We ran rVV10 on IrCo3Ni [Imm2] (-2% biaxial strain in the (010) plane) and found that its V/N is 11.7 Å3/atom.
When tetragonal Zr₂Co₃NiSi₄ [P4̄m2] is calculated with PBEsol, the Voigt–Reuss–Hill shear modulus is 106.4 GPa, the E_VRH is 269.1 GPa, the c11 is 299.5 GPa, the c12 is 108.5 GPa, the c13 is 142.5 GPa and the c33 is 333.5 GPa.
When rhombohedral SrCo₃ [R3̄m] is calculated with PBEsol, the ΔE_f is 0.19 eV atom⁻¹.
We ran r²SCAN on Nb5Te2 [I4/mmm] (+2% biaxial strain in the (001) plane) and found that its density of states N(E) averaged over approximately E_F ± 0.2 eV is 0.806 states/eV per atom.
When tetragonal SrSnHf₂O₆ [P4/mmm] is calculated with r²SCAN (remark: doubtful), the electron band mass is 0.84 mₑ.
We ran rVV10 on monoclinic GeH₃BCl₅PSi [P2₁/m] (under an applied pressure of 1 GPa) and found that its V/N is 21.3 Å3/atom.
When orthorhombic Cu₂In₃Sn [Cmmm] is calculated with r2SCAN+SOC, the density of states N(E) averaged over approximately E_F ± 0.2 eV is 0.395 states/eV per atom.
We ran HSE06 on orthorhombic Li₂MgF₄ [Cmmm] and found that its calculated bandgap is 10.12 eV.
We ran rev-vdW-DF2 on rhombohedral La₄MgIn₃ [R3̄m] and found that its density of states N(E) averaged over approximately E_F ± 0.2 eV is 0.862 states/eV per atom.
When tetragonal Bi₂O₂Te (bismuth oxytelluride) [I4/mmm] (strained +3% in shear between [100] and [001]) is calculated with PBEsol, the density of states N(E) averaged over approximately E_F ± 0.2 eV is 0.057 states/eV per atom, the energy relative to the unstrained structure is 1.810 meV per atom and the tangential stress is 0.967 GPa.
When Li2BeSnSe4 [I-4] (at 1.5 GPa) is calculated with SG4, the m_h* (harmonic average over directions) is 0.517 mₑ.
We ran GFN1-xTB (tight binding) on rhombohedral In₅Ga₂N₇ [R3m] and found that its V/N is 15.9 Å3/atom.
We ran PBEsol on BaMg2Si2O7 [C2/c] (+1% uniaxial strain along [100]) and found that its lowest Γ-point phonon frequency excluding acoustic modes (imaginary reported as negative) is 59.06 1/cm, its orientationally averaged electronic relative permittivity ε_r,∞ is 2.935 and its n_avg (long-wavelength limit, mean over directions) is 1.713.
When Sc2AlGaN4 [Pm] (at 5 GPa) is calculated with B1WC, the calculated bandgap is 2.75 eV.
We ran MGGAC on cubic Pu₄As₃P [Pm3̄m] (+1% equibiaxial strain in (001)) and found that its net spin moment is 2.46 μB/atom.
We ran BEEF-vdW on monoclinic Co₂Pt₂Ni₃ [Cm] and found that its net spin moment is 0.91 μB/atom.